MnFeIr4Ga8 (C2/m) was studied in HSE06 (remark: doubtful: the reference from which the result counts may be unsound), where its mixing energy relative to MnIr2Ga4 and FeIr2Ga4 in the R-3m structure equals -0.649 meV per atom.